Relaxed structures from a DFT study of Si on Hf's site near the interface of amorphous HfO2 on amorphous In3GaZn2O8

They can include metastable forms and reference structures, such as a clean host or a free molecule. Learned potentials proposed many of the starting structures, and made any amorphous part.

A periodic cell (Ga10Hf39In30O160SiZn20), relaxed in r2SCAN:
260
Lattice="11 0 0 0 11 0 0 0 26.6804" pbc="T T T"
O 4.38 5.735 0.299
In 1.748 9.222 0.254
O 5.069 0.013 0.506
Ga 0.838 4.065 0.741
O 3.513 8.255 0.7
In 9.632 1.817 0.935
O 10.507 5.372 0.9
Zn 5.055 1.869 1.093
O 0.438 7.745 1.099
O 7.026 5.287 1.395
Zn 6.908 7.374 1.404
O 8.86 7.329 1.524
O 7.424 9.659 1.451
In 9.608 9.381 1.78
In 1.885 0.935 1.941
O 0.582 2.589 1.907
In 4.871 9.507 1.947
O 0.697 10.188 1.887
O 1.948 5.045 1.97
In 3.666 6.503 2.075
Zn 7.213 0.414 2.264
In 8.89 5.264 2.34
O 3.56 2.147 2.429
Zn 5.928 4.123 2.429
Ga 0.743 6.443 2.41
O 9.227 0.402 2.477
O 6.44 2.277 2.488
O 5.396 7.603 2.743
O 9.145 3.198 2.773
O 3.118 10.398 2.92
Zn 3.022 3.799 3.295
O 2.129 7.342 3.279
O 4.6 5.021 3.445
O 5.77 10.712 3.537
O 10.496 5.945 3.662
In 1.523 9.244 3.704
Zn 4.206 0.837 3.85
O 10.242 9.081 3.883
Zn 7.733 2.44 3.97
In 10.977 3.364 4.001
O 7.875 5.632 4.238
O 0.658 1.276 4.288
In 9.918 0.118 4.522
In 5.742 6.585 4.663
In 9.217 7.379 4.691
O 1.838 3.965 4.779
O 7.256 8.104 4.895
O 7.981 0.697 4.954
In 6.606 9.955 5.334
O 3.457 1.333 5.503
O 7.014 3.108 5.678
O 9.765 3.665 5.656
O 3.806 6.926 5.689
O 1.808 9.312 5.765
Ga 8.057 4.66 5.86
In 2.563 5.281 6.226
In 1.496 1.153 6.258
O 6.282 5.52 6.372
O 4.709 9.724 6.351
O 10.609 0.051 6.541
Ga 3.316 8.482 6.541
O 9.864 7.945 6.578
Ga 4.224 0.428 6.931
Zn 5.462 3.614 6.897
In 7.592 1.455 6.964
Zn 0.28 9.189 6.999
O 7.41 10.383 7.227
O 5.527 1.601 7.438
O 3.781 4.263 7.517
O 8.777 5.324 7.458
O 0.968 5.537 7.487
In 10.524 3.989 7.697
O 2.691 0.317 7.924
O 0.802 2.264 7.953
Ga 9.103 7.058 7.962
O 9.023 2.343 8.12
Zn 6.306 6.073 8.188
O 2.776 8.119 8.273
In 10.261 0.603 8.596
O 6.277 4.109 8.84
O 7.487 7.564 8.764
O 0.437 9.79 8.881
Zn 1.414 6.736 8.99
In 6.968 9.687 9.107
O 10.362 7.025 9.315
Zn 2.074 1.955 9.39
Zn 5.362 1.354 9.451
In 2.574 9.821 9.547
In 4.23 4.492 9.579
O 4.929 10.42 9.602
O 7.227 1.267 9.773
In 7.953 3.381 9.815
O 9.979 4.261 9.837
O 5.207 6.45 9.838
O 8.992 10.058 9.751
O 3.917 2.472 9.918
O 2.562 5.667 10.28
Ga 10.452 8.819 10.277
O 10.373 1.225 10.569
O 1.268 8.059 10.716
O 2.247 0.484 10.784
Ga 9.747 5.922 10.837
In 6.958 7.08 11.011
In 3.704 7.21 11.138
O 7.95 5.277 11.245
O 6.588 9.113 11.175
In 8.473 0.577 11.286
O 1.588 3.002 11.257
O 9.115 7.689 11.346
In 10.541 3.056 11.639
O 3.491 9.186 11.587
Ga 5.096 10.159 11.574
Zn 0.704 0.427 11.912
O 8.442 2.718 11.864
In 3.488 1.969 11.975
O 3.974 4.117 12.123
O 10.748 9.73 12.121
In 1.933 4.832 12.196
O 5.351 0.919 12.262
O 10.729 5.213 12.288
O 5.369 6.809 12.552
In 1.312 8.382 12.788
Zn 8.029 4.246 13
In 9.1 8.783 13.143
O 8.01 10.69 13.063
O 10.751 1.551 13.243
O 2.605 6.654 13.155
Ga 4.941 5.15 13.253
O 2.511 1.096 13.64
O 5.164 9.873 13.68
O 6.345 4.147 13.816
O 10.711 7.498 13.848
Zn 5.899 8.083 13.996
O 1.117 3.967 14.07
O 7.726 7.631 14.096
Hf 6.325 0.436 14.237
Zn 3.333 10.445 14.335
Hf 10.918 5.648 14.579
Zn 9.708 0.733 14.686
O 2.201 8.845 14.667
Hf 1.091 2.081 14.809
O 9.027 4.616 14.762
O 4.264 5.327 14.991
O 5.177 1.959 15.12
Hf 3.155 7.088 15.329
O 8.053 0.378 15.426
O 0.442 0.105 15.495
Zn 8.278 6.655 15.649
O 4.93 8.004 15.687
O 10.15 2.569 15.793
Hf 5.719 3.966 15.775
O 1.56 5.985 15.806
O 7.508 2.838 16.205
Si 8.961 3.642 16.174
O 5.82 10.762 16.166
O 2.458 2.377 16.254
O 10.124 6.317 16.296
O 3.119 10.729 16.299
O 6.745 5.556 16.417
Hf 1.346 9.812 16.723
Hf 4.322 1.211 16.853
O 7.662 8.012 17.033
Hf 5.839 8.978 17.204
O 2.569 7.892 17.289
Hf 7.816 0.886 17.351
O 4.57 3.455 17.371
O 10.911 8.412 17.455
O 0.421 4.24 17.562
O 8.86 4.452 17.611
Hf 0.731 6.478 17.649
O 9.535 10.685 17.658
Hf 2.173 3.404 17.943
O 5.958 1.309 18.263
Hf 7.006 6.086 18.328
Hf 9.107 8.81 18.314
O 9.128 1.981 18.399
O 5.381 7.385 18.459
O 4.54 9.907 18.547
O 7.266 10.075 18.523
O 1.329 10.702 18.524
O 3.391 1.843 18.701
O 2.365 5.276 18.774
O 0.866 2.187 19.057
Hf 10.138 3.681 19.16
Hf 10.477 0.583 19.285
O 6.088 4.736 19.289
O 10.723 5.9 19.419
O 8.398 7.144 19.41
Hf 3.618 8.169 19.37
Hf 5.259 2.962 19.45
O 1.53 7.74 19.738
O 10.013 9.488 20.025
Hf 2.524 0.667 20.115
Hf 5.968 10.739 20.069
O 8.676 4.493 20.404
O 6.841 2.341 20.485
Hf 1.577 5.786 20.624
O 4.549 1.044 20.74
O 9.843 2.003 20.729
O 3.702 6.663 20.71
O 2.764 9.707 20.74
O 5.161 9.085 20.932
O 0.658 0.202 21.026
O 0.478 4.048 20.97
Hf 9.362 6.264 21.039
O 4.309 3.704 21.111
Hf 0.731 9.073 21.195
O 7.412 10.652 21.398
O 2.33 1.964 21.704
O 0.14 6.967 21.846
Hf 7.655 3.431 21.877
O 8.123 7.549 22.033
Hf 0.339 2.211 22.061
Hf 4.464 5.482 22.205
O 6.483 5.136 22.313
O 2.311 5.607 22.514
Hf 4.199 2.153 22.643
Hf 3.959 9.118 22.584
Hf 8.281 9.462 22.629
O 2.01 8.543 22.81
O 10.291 9.371 22.8
O 8.928 5.229 22.916
O 4.199 0.033 23.104
O 6.266 2.352 23.176
O 8.975 2.564 23.259
O 4.885 7.347 23.264
O 4.099 4.045 23.616
O 0.624 0.683 23.715
Hf 7.32 6.522 23.722
O 0.48 3.28 23.807
Hf 1.396 6.841 23.792
O 7.343 8.582 24.223
O 8.648 10.866 24.232
Hf 9.739 4.217 24.537
Hf 7.569 1.678 24.612
O 3.253 1.846 24.561
Hf 10.55 10.243 24.681
O 3.807 9.18 24.831
O 6.161 0.168 24.895
O 10.998 5.886 24.893
O 5.833 5.776 24.971
O 2.858 6.288 25.018
Hf 4.152 0.109 25.248
Hf 1.19 1.896 25.246
O 0.619 8.485 25.228
O 8.051 3.478 25.444
O 8.518 6.158 25.358
Hf 3.865 4.298 25.582
Hf 4.554 7.358 25.551
Hf 7.327 9.875 26.037
O 10.871 0.562 26.196
O 10.608 3.112 26.18
O 9.323 9.126 26.202
O 2.182 3.5 26.287
Zn 6.767 4.629 26.285
Hf 10.073 7.096 26.329
O 5.292 3.147 26.371
O 2.403 0.284 26.489
O 6.09 8.277 26.525
O 7.964 0.94 26.598

A periodic cell (Ga10Hf39In30O160SiZn20), relaxed in r2SCAN:
260
Lattice="11 0 0 0 11 0 0 0 26.6804" pbc="T T T"
O 4.374 5.744 0.307
In 1.744 9.238 0.261
O 5.08 0.011 0.5
Ga 0.84 4.076 0.744
O 3.505 8.262 0.703
In 9.63 1.827 0.944
O 10.51 5.385 0.903
Zn 5.073 1.87 1.087
O 0.429 7.763 1.107
O 7.022 5.291 1.407
Zn 6.908 7.379 1.414
O 8.858 7.336 1.537
O 7.424 9.667 1.465
In 9.612 9.385 1.788
O 0.589 2.601 1.911
In 4.875 9.51 1.949
O 0.701 10.2 1.893
In 1.889 0.945 1.955
O 1.95 5.053 1.972
In 3.668 6.507 2.086
Zn 7.224 0.414 2.296
In 8.893 5.265 2.341
O 3.572 2.153 2.421
Zn 5.936 4.12 2.446
Ga 0.743 6.451 2.41
O 9.237 0.405 2.48
O 6.443 2.275 2.497
O 5.395 7.607 2.749
O 9.15 3.199 2.766
O 3.127 10.405 2.918
Zn 3.029 3.8 3.292
O 2.13 7.347 3.279
O 4.605 5.022 3.45
O 5.776 10.708 3.544
O 10.502 5.941 3.663
In 1.533 9.25 3.704
Zn 4.223 0.847 3.842
O 10.251 9.079 3.887
Zn 7.75 2.443 3.974
In 10.989 3.363 3.998
O 7.881 5.622 4.239
O 0.675 1.266 4.279
In 9.931 0.115 4.526
In 5.751 6.58 4.666
In 9.227 7.373 4.692
O 1.849 3.96 4.778
O 7.993 0.691 4.946
O 7.268 8.097 4.882
In 6.62 9.945 5.335
O 3.477 1.333 5.497
O 9.772 3.647 5.646
O 7.028 3.098 5.681
O 3.816 6.913 5.684
O 1.824 9.299 5.762
Ga 8.066 4.651 5.861
In 1.516 1.138 6.247
In 2.58 5.266 6.231
O 4.725 9.707 6.344
O 6.295 5.512 6.37
O 10.63 0.03 6.538
Ga 3.33 8.468 6.539
O 9.876 7.922 6.581
Ga 4.244 0.414 6.919
Zn 5.476 3.596 6.896
In 7.617 1.441 6.962
Zn 0.297 9.162 6.992
O 7.446 10.366 7.217
O 5.551 1.582 7.424
O 3.801 4.251 7.52
O 8.793 5.299 7.458
O 0.977 5.521 7.481
In 10.539 3.968 7.692
O 2.707 0.291 7.898
O 0.822 2.252 7.933
Ga 9.119 7.032 7.967
O 9.052 2.322 8.115
Zn 6.308 6.057 8.185
O 2.793 8.093 8.271
In 10.289 0.569 8.593
O 6.299 4.088 8.836
O 7.5 7.543 8.758
O 0.464 9.744 8.875
Zn 1.423 6.71 8.99
In 7.002 9.677 9.102
O 10.37 6.989 9.324
Zn 5.399 1.337 9.438
Zn 2.09 1.945 9.37
In 2.606 9.805 9.527
In 4.253 4.466 9.587
O 4.965 10.406 9.579
O 7.264 1.228 9.755
In 7.974 3.356 9.806
O 9.996 4.238 9.839
O 5.219 6.428 9.838
O 9.023 10.018 9.76
O 3.947 2.443 9.895
O 2.583 5.647 10.265
Ga 10.482 8.779 10.27
O 10.408 1.175 10.556
O 2.253 0.467 10.729
O 1.268 7.992 10.746
Ga 9.753 5.88 10.86
In 6.974 7.057 10.986
In 3.706 7.199 11.131
O 1.623 2.995 11.208
O 6.612 9.088 11.162
In 8.512 0.562 11.289
O 7.951 5.247 11.258
O 9.128 7.649 11.357
O 3.517 9.177 11.537
In 10.577 3 11.616
Ga 5.122 10.138 11.552
O 8.46 2.689 11.845
In 3.498 1.928 11.94
Zn 0.781 0.377 11.957
O 4.009 4.095 12.09
O 10.776 9.684 12.125
O 5.386 0.909 12.244
In 1.958 4.811 12.169
O 10.72 5.143 12.317
O 5.403 6.792 12.549
In 1.246 8.265 12.826
Zn 8.017 4.176 13.001
O 7.969 10.676 13.047
O 2.64 6.624 13.144
In 9.103 8.819 13.097
O 10.788 1.529 13.191
Ga 4.969 5.133 13.219
O 2.527 0.959 13.53
O 5.153 9.851 13.65
O 6.331 4.089 13.82
O 10.647 7.371 13.895
O 1.237 3.977 14.034
Zn 5.848 8.069 13.992
O 7.708 7.79 14.135
Hf 6.32 0.426 14.186
Zn 3.307 10.369 14.286
Hf 10.892 5.483 14.6
O 2.189 8.762 14.668
Zn 9.763 0.872 14.811
Hf 1.115 2.083 14.78
O 8.986 4.551 14.805
O 4.27 5.316 14.973
O 5.142 1.954 15.144
O 8.018 0.58 15.389
Hf 3.121 7.053 15.353
O 0.441 10.909 15.396
Zn 8.519 7.056 15.623
O 10.5 2.454 15.749
Hf 5.553 3.881 15.741
O 4.912 7.963 15.7
O 1.522 5.942 15.836
O 5.814 10.745 16.122
O 2.525 2.352 16.244
Si 8.327 4.304 16.329
O 6.992 5.401 16.313
O 10.067 6.227 16.331
O 3.111 10.665 16.267
O 7.41 2.946 16.359
Hf 1.317 9.769 16.7
Hf 4.263 1.146 16.87
O 7.623 7.994 17.083
Hf 5.798 9.012 17.195
Hf 7.812 0.992 17.337
O 2.531 7.858 17.303
O 4.522 3.552 17.415
O 10.829 8.387 17.454
O 0.342 4.273 17.621
Hf 0.698 6.469 17.685
O 9.489 10.72 17.656
Hf 2.112 3.399 17.907
O 8.704 4.658 17.869
O 5.935 1.339 18.25
O 9.143 2.046 18.386
Hf 7.014 6.139 18.353
O 5.338 7.4 18.432
Hf 9.065 8.866 18.371
O 4.502 9.951 18.518
O 7.23 10.099 18.514
O 1.3 10.719 18.497
O 3.373 1.863 18.685
O 2.32 5.263 18.788
O 0.872 2.201 19.076
Hf 10.119 3.708 19.22
Hf 10.476 0.618 19.258
O 6.073 4.794 19.303
Hf 5.234 3.006 19.444
Hf 3.593 8.184 19.372
O 10.691 5.938 19.471
O 8.336 7.18 19.47
O 1.507 7.754 19.748
O 9.994 9.515 20.039
Hf 2.504 0.69 20.105
Hf 5.952 10.771 20.06
O 6.822 2.382 20.479
O 8.683 4.508 20.498
Hf 1.557 5.796 20.641
O 4.529 1.071 20.73
O 9.839 2.004 20.727
O 3.682 6.683 20.711
O 2.744 9.727 20.734
O 5.134 9.106 20.901
O 0.645 0.215 21.016
O 0.464 4.054 20.989
O 4.296 3.728 21.114
Hf 9.34 6.293 21.093
Hf 0.721 9.095 21.208
O 7.381 10.671 21.401
O 2.314 1.974 21.705
Hf 7.609 3.454 21.903
O 0.128 6.987 21.879
Hf 0.324 2.21 22.07
O 8.099 7.585 22.065
Hf 4.447 5.506 22.214
O 6.465 5.165 22.334
O 2.3 5.63 22.525
Hf 4.181 2.168 22.642
Hf 3.951 9.135 22.578
Hf 8.258 9.5 22.649
O 2.002 8.568 22.813
O 10.271 9.395 22.806
O 8.906 5.28 22.968
O 4.198 0.044 23.098
O 6.242 2.364 23.191
O 8.953 2.592 23.263
O 4.879 7.371 23.262
O 4.083 4.061 23.618
O 0.613 0.695 23.718
O 0.465 3.288 23.814
Hf 7.301 6.554 23.752
Hf 1.382 6.866 23.807
O 7.324 8.617 24.244
O 8.641 10.898 24.24
Hf 9.734 4.227 24.546
Hf 7.554 1.699 24.629
O 3.24 1.853 24.553
Hf 10.538 10.258 24.692
O 3.797 9.196 24.832
O 6.154 0.186 24.896
O 10.98 5.905 24.899
O 5.809 5.789 24.979
O 2.848 6.307 25.025
Hf 4.147 0.122 25.246
O 0.612 8.503 25.233
Hf 1.187 1.907 25.253
O 8.487 6.193 25.399
O 8.048 3.497 25.459
Hf 3.868 4.313 25.587
Hf 4.537 7.378 25.566
Hf 7.31 9.897 26.058
O 10.869 0.574 26.203
O 10.606 3.123 26.189
O 9.313 9.144 26.21
O 2.181 3.514 26.283
Zn 6.763 4.652 26.293
Hf 10.06 7.111 26.34
O 5.293 3.149 26.361
O 2.404 0.299 26.493
O 6.081 8.287 26.541
O 7.956 0.957 26.606

A periodic cell (Ga10Hf39In30O160SiZn20, charge +1, net moment 1 μB), relaxed in r2SCAN:
260
Lattice="11 0 0 0 11 0 0 0 26.6804" pbc="T T T"
O 4.387 5.73 0.303
In 1.752 9.219 0.264
O 5.087 10.997 0.496
Ga 0.837 4.062 0.739
O 3.518 8.249 0.7
In 9.633 1.812 0.937
O 10.504 5.366 0.896
Zn 5.071 1.853 1.091
O 0.439 7.739 1.098
O 7.03 5.275 1.394
Zn 6.909 7.362 1.408
O 8.861 7.325 1.519
O 7.431 9.665 1.458
In 9.614 9.376 1.783
In 1.888 0.932 1.947
O 0.582 2.584 1.9
In 4.877 9.501 1.95
O 0.702 10.183 1.89
O 1.949 5.041 1.968
In 3.67 6.496 2.08
Zn 7.223 0.401 2.307
In 8.893 5.259 2.341
O 3.567 2.141 2.423
Zn 5.93 4.113 2.432
Ga 0.748 6.441 2.412
O 9.236 0.398 2.478
O 6.445 2.265 2.491
O 5.402 7.597 2.744
O 9.15 3.193 2.772
O 3.123 10.393 2.918
Zn 3.026 3.791 3.291
O 2.134 7.338 3.281
O 4.604 5.015 3.447
O 5.77 10.699 3.55
O 10.5 5.94 3.661
In 1.533 9.239 3.712
Zn 4.212 0.835 3.845
O 10.249 9.076 3.886
Zn 7.742 2.442 3.97
In 10.98 3.361 3.998
O 7.88 5.628 4.239
O 0.663 1.272 4.287
In 9.926 0.112 4.524
In 5.747 6.579 4.663
In 9.224 7.375 4.694
O 1.842 3.955 4.777
O 7.987 0.69 4.948
O 7.262 8.095 4.903
In 6.611 9.944 5.344
O 3.461 1.327 5.5
O 7.021 3.105 5.677
O 9.769 3.662 5.656
O 3.812 6.919 5.698
O 1.818 9.302 5.775
Ga 8.062 4.657 5.861
In 2.564 5.275 6.218
In 1.503 1.158 6.254
O 6.287 5.513 6.372
O 4.718 9.714 6.371
O 10.622 0.045 6.544
O 9.87 7.94 6.583
Ga 3.324 8.473 6.554
Ga 4.23 0.424 6.925
Zn 5.464 3.61 6.885
In 7.601 1.452 6.955
Zn 0.288 9.182 7.003
O 7.429 10.381 7.229
O 5.535 1.597 7.433
O 3.78 4.248 7.508
O 8.779 5.316 7.467
O 0.973 5.531 7.486
In 10.53 3.984 7.692
O 2.701 0.325 7.928
O 0.804 2.261 7.955
Ga 9.105 7.052 7.964
O 9.03 2.338 8.121
Zn 6.31 6.073 8.182
O 2.782 8.113 8.293
In 10.269 0.594 8.592
O 6.278 4.108 8.838
O 7.489 7.562 8.771
O 0.45 9.779 8.895
Zn 1.412 6.729 8.985
In 6.977 9.685 9.104
O 10.362 7.019 9.32
Zn 5.366 1.359 9.438
Zn 2.09 1.956 9.377
In 2.589 9.831 9.542
In 4.234 4.496 9.561
O 4.944 10.422 9.606
O 7.23 1.259 9.771
In 7.956 3.373 9.798
O 9.986 4.257 9.848
O 5.202 6.456 9.832
O 9.001 10.044 9.759
O 3.926 2.478 9.922
O 2.566 5.659 10.278
Ga 10.457 8.805 10.28
O 10.371 1.209 10.567
O 2.252 0.489 10.783
Ga 9.746 5.915 10.838
O 1.254 8.029 10.753
In 6.944 7.08 11.003
In 3.684 7.222 11.117
O 7.942 5.277 11.23
O 6.609 9.122 11.193
In 8.469 0.564 11.279
O 1.588 3.002 11.258
O 9.117 7.675 11.358
In 10.543 3.043 11.623
O 3.496 9.194 11.577
Ga 5.104 10.162 11.568
Zn 0.702 0.403 11.893
O 8.442 2.71 11.86
In 3.49 1.968 11.969
O 3.971 4.107 12.152
In 1.94 4.828 12.185
O 10.738 9.713 12.154
O 5.367 0.93 12.268
O 10.736 5.221 12.306
O 5.339 6.812 12.548
In 1.262 8.341 12.821
Zn 7.978 4.238 12.953
In 9.067 8.772 13.14
O 8.04 10.708 13.091
O 10.774 1.547 13.225
O 2.581 6.645 13.181
Ga 4.914 5.164 13.274
O 2.532 1.095 13.644
O 5.159 9.885 13.67
O 6.344 4.207 13.861
O 10.651 7.469 13.935
Zn 5.855 8.091 13.984
O 1.125 3.975 14.082
O 7.684 7.638 14.098
Hf 6.314 0.46 14.224
Zn 3.329 10.428 14.315
Zn 9.692 0.703 14.617
Hf 10.896 5.593 14.551
O 9.02 4.616 14.712
O 2.175 8.844 14.674
Hf 1.105 2.06 14.797
O 4.232 5.33 15.02
O 5.195 1.989 15.143
Hf 3.128 7.088 15.337
O 8.038 0.467 15.427
O 0.425 0.102 15.478
Zn 8.178 6.663 15.648
O 10.174 2.572 15.736
O 4.899 8.017 15.688
Hf 5.7 3.986 15.807
O 1.46 6.068 15.81
Si 8.988 3.624 16.092
O 5.801 10.768 16.137
O 2.462 2.369 16.256
O 7.522 2.895 16.251
O 3.109 10.719 16.282
O 9.991 6.215 16.421
O 6.722 5.57 16.476
Hf 1.332 9.809 16.698
Hf 4.306 1.204 16.851
O 7.612 8.041 17.037
Hf 5.795 9.031 17.193
O 2.568 7.892 17.305
Hf 7.826 0.925 17.36
O 4.527 3.502 17.395
O 10.882 8.369 17.387
O 8.999 4.534 17.483
O 0.484 4.263 17.569
Hf 0.8 6.484 17.734
O 9.527 10.7 17.657
Hf 2.23 3.415 17.943
O 5.961 1.342 18.233
Hf 9.095 8.816 18.297
O 9.167 2.046 18.354
Hf 6.907 6.189 18.369
O 5.327 7.433 18.474
O 4.514 9.952 18.544
O 7.252 10.101 18.515
O 1.323 10.693 18.504
O 3.408 1.833 18.696
O 2.384 5.315 18.788
O 0.903 2.187 19.045
Hf 10.22 3.687 19.193
Hf 10.496 0.59 19.265
O 6.112 4.739 19.295
O 10.723 5.883 19.432
O 8.388 7.152 19.401
Hf 3.584 8.202 19.39
Hf 5.267 2.965 19.462
O 1.501 7.732 19.713
O 10.02 9.483 19.994
Hf 2.53 0.67 20.112
Hf 5.973 10.752 20.079
O 8.7 4.476 20.383
O 6.856 2.332 20.469
O 4.553 1.057 20.739
O 9.873 2.007 20.7
Hf 1.585 5.788 20.665
O 3.682 6.697 20.74
O 2.745 9.706 20.737
O 5.15 9.102 20.923
O 0.654 0.196 21.013
O 0.514 4.03 20.959
Hf 9.35 6.259 21.043
O 4.304 3.715 21.107
Hf 0.713 9.073 21.201
O 7.417 10.652 21.399
O 2.329 1.951 21.705
O 0.137 6.957 21.84
Hf 7.659 3.435 21.871
O 8.118 7.549 22.03
Hf 0.339 2.18 22.079
Hf 4.466 5.487 22.221
O 6.485 5.139 22.302
O 2.312 5.603 22.538
Hf 4.2 2.153 22.649
Hf 3.957 9.111 22.592
Hf 8.274 9.46 22.638
O 2.006 8.538 22.803
O 10.288 9.367 22.792
O 8.928 5.221 22.899
O 4.195 0.029 23.098
O 6.271 2.351 23.156
O 8.986 2.557 23.233
O 4.896 7.346 23.264
O 4.109 4.045 23.62
O 0.622 0.679 23.71
Hf 7.316 6.523 23.727
O 0.487 3.274 23.802
Hf 1.4 6.847 23.82
O 7.34 8.579 24.227
O 8.654 10.864 24.225
Hf 9.745 4.214 24.53
Hf 7.575 1.671 24.598
O 3.256 1.843 24.557
Hf 10.549 10.237 24.689
O 3.812 9.174 24.826
O 6.163 0.169 24.883
O 10.997 5.881 24.894
O 5.833 5.771 24.971
O 2.863 6.292 25.029
Hf 4.156 0.104 25.246
O 0.622 8.482 25.229
Hf 1.195 1.891 25.25
O 8.521 6.152 25.348
O 8.048 3.479 25.413
Hf 3.87 4.295 25.591
Hf 4.562 7.358 25.564
Hf 7.324 9.885 26.05
O 10.878 0.554 26.194
O 10.605 3.105 26.172
O 9.322 9.124 26.201
O 2.181 3.498 26.282
Zn 6.772 4.618 26.284
Hf 10.068 7.091 26.335
O 5.294 3.139 26.372
O 2.41 0.28 26.487
O 6.098 8.274 26.533
O 7.973 0.944 26.58
